Compound  Symmetry  Functional  Result
CsCuCl2  #140  r2SCAN meta-GGA  heat of formation -1.45 eV per atom
Ho3ScS6  R-3  r²SCAN+rVV10  density ρ 4.98 g/cm^3
CuGeSiO5  Imm2  r²SCAN+rVV10  density ρ 3.57 g/cm^3; energy relative to the most stable decomposition products 106 meV atom⁻¹; cohesive energy of the solid 5.36 eV per atom
MnUO4  Imma  r²SCAN+rVV10  highest magnetic moment on any atom 3.90 μ_B; net magnetization 0.78 T; FM stabilisation energy against the most favourable competing order 10 meV per magnetic atom